{"formula": "magnesium polonide (MgPo)", "sg": "F-43m", "case": "type: NiAs", "xc": "the relaxation of a second structure type (r2SCAN+rVV10)", "ΔV/V for the transformation to the NiAs structure type [%]": -21.7, "E_g(NiAs-type) − E_g(original phase) at the DFT level [eV]": -0.82}